Simulation summary

double perovskite barium gadolinium niobate (space group No. 87) by HSEsol => magnetic moment 0.7 μB per atom